r2SCAN predicts that YNiGa (P6_3/mmc) has a VRH shear modulus G of 33.25 GPa, a VRH Young's modulus of 89.28 GPa, a c11 of 157.9 GPa, a c12 of 101.8 GPa, a c13 of 74.24 GPa and a c33 of 92.44 GPa.